Simulation summary

1. 4H-carborundum, Cl<sub>C</sub>-V<sub>Si</sub> pair, 4H polytype, charge 0, spin 1/2, on the hexagonal site of C and the quasi-cubic site of Si, about C1 symmetry, nucleus: Cl with 3 Si at 2.26 to 2.28 Å, part of the defect, 3.02 Å from the atom with the most spin: HSE06 quadrupole coupling eQVzz/h of ³⁵Cl 16.6 MHz, field-gradient asymmetry η 0.18, net spin on the atom (in its Voronoi cell) 0.011 electrons, net p spin on the atom (in its PAW sphere) 0.001 electrons, net d spin on the atom (in its PAW sphere) 0.003 electrons
2. monoclinic zirconium(IV) oxide (space group P2<sub>1</sub>/c, monoclinic), Cl<sub>O</sub>-V<sub>O</sub> pair, charge -2, spin 1/2, on the O site with 4 Zr at a mean 2.21 Å and the O site with 3 Zr at a mean 2.09 Å, about C1 symmetry, nucleus: Cl with 3 Zr at 2.41 to 2.59 Å and 3 O at 2.67 to 2.73 Å, part of the defect, 4.38 Å from the atom with the most spin: DD-PBE0 on HSE06 geometries quadrupole coupling eQVzz/h of ³⁵Cl 8.56 MHz, net spin on the atom (in its Voronoi cell) 0.010 electrons